First-principles data

We ran r²SCAN on a Ga atom (bonded to 4 O; 2.98 Å from the defect) at an O vacancy (charge +2; the missing O was bonded to 3 In and 1 Zn; nearest metals In at 2.1 Å, Zn at 2.2 Å, In at 2.4 Å, In at 2.9 Å and Ga at 3.0 Å) in a-InGaZnO4 (remark: not checked against measurements; a learned potential made the glass; without the cell's charged background, about 0.2 eV higher per unit of positive charge; with the core hole its sign may differ) and found that its Ga 1s binding energy shift in the initial-state approximation, relative to the Ga mean in the pristine film is 0.02 eV and its initial-state Ga 1s core-level binding energy shift relative to the same atom in the defect-free structure is 0.05 eV.